Calculated properties

We ran r2SCAN+rVV10 on VSbS3 [Pnma] and found that its absolute difference between majority- and minority-spin VBM energies is 0.75 eV and its energy of the other spin channel's band edge above the conduction band minimum is 0.15 eV.
When tetragonal Ga5CoLi [P4/mmm, no. 123] is calculated with DFT (r2SCAN), the density of states at the Fermi energy is 0.34 per eV per atom.
When KNa2GaI4 [P2/m] is calculated with r2SCAN+rVV10, the mean K Bader volume is 21.5 Å3, the mean Na Bader volume is 10.4 Å3, the mean Ga Bader volume is 26.0 Å3 and the mean I Bader volume is 54.6 Å3.
When CaLa2Bi9 [P4/mmm] is calculated with r2SCAN+rVV10, the ε1 at 633 nm is -18 and the ε2 at 633 nm is 24.
We ran r2SCAN+rVV10 on monoclinic Sc2Na3SbTe6 [C2/m, no. 12] and found that its average volume per atom is 29.4 Å^3/atom.
We ran DFT (r2SCAN) on rhombohedral Rh12BaP6 [R-3m, no. 166] and found that its small-sphere absorption in water over the 400–700 nm range is 14 μm²/μm³ and its small-sphere absorption in water over the 700–1350 nm range is 6.2 μm²/μm³.
When rhombohedral MoNb2Te4Se2 [R3m, no. 160] is calculated with r2SCAN+rVV10, the 11 component of the elastic stiffness tensor in Voigt notation is 103 GPa, the 12 component of the elastic stiffness tensor in Voigt notation is 33.7 GPa, the 13 component of the elastic stiffness tensor in Voigt notation is 12.8 GPa, the 33 component of the elastic stiffness tensor in Voigt notation is 42.6 GPa, the 44 component of the elastic stiffness tensor in Voigt notation is 13.2 GPa and the 14 component of the elastic stiffness tensor in Voigt notation is 0.9 GPa.
We ran DFT (r2SCAN) on cubic TiMn2Sb [Fm-3m, no. 225] and found that its bulk modulus K is 100 GPa.
When monoclinic UMnNa2N4 [P2/m, no. 10] is calculated with DFT (r2SCAN), the electron effective mass along [010] is 0.88 m₀ and the electron effective mass along a is 2.3 m₀.
When LaYNi2P2 [P-3m1] is calculated with DFT (r2SCAN), the PDOS(EF) of lanthanum 5d orbitals per eV per atom of La is 0.83, the PDOS(EF) of lanthanum 4f orbitals per eV per atom of La is 0.053, the PDOS(EF) of yttrium 4d orbitals per eV per atom of Y is 0.44, the PDOS(EF) of nickel 3d orbitals per eV per atom of Ni is 0.38 and the PDOS(EF) of phosphorus 3p orbitals per eV per atom of P is 0.18.
When tetragonal GaCu2Sr5 [I4/mcm, no. 140] is calculated with DFT (r2SCAN), the net magnetic moment μ is 0.01 μB per atom.
When tetragonal GaTiRu2 [P4/mmm, no. 123] is calculated with DFT (r2SCAN), the bulk modulus K is 231 GPa.
We ran DFT (r2SCAN) on orthorhombic Al3MnMg2 [Cmcm, no. 63] and found that its PDOS(EF) of manganese 3d orbitals per eV per atom of Mn is 0.64 and its PDOS(EF) of aluminum 3p orbitals per eV per atom of Al is 0.22.
When MgZr2Zn2 [P4/mbm] is calculated with DFT (r2SCAN), the interband ε2 at 3 eV is 9.9 and the interband ε2 at 5 eV is 6.6.
We ran DFT (r2SCAN) on monoclinic Rh4Ge3As [Pm, no. 6] and found that its average imaginary part of the interband relative permittivity (800–2500 nm) is 12.
When monoclinic Sc2Tl2TeS6 [C2/m, no. 12] is calculated with r2SCAN+rVV10 shifted to the HSE06 gap, the n (λ = 589 nm, E at 21° to c) is 3.32, the index of refraction at 38° to the a-axis for a wavelength of 589 nm is 3.82 and the refractive index nb at 589 nm is 3.97.